DFT results

| crystal | symmetry | functional | ΔE_hull [meV/atom] | mass per unit volume [g/cm3] |
|---|---|---|---|---|
| Ti6BaO11 | Cmc2_1 | r2SCAN+U | 24 | 4.69 |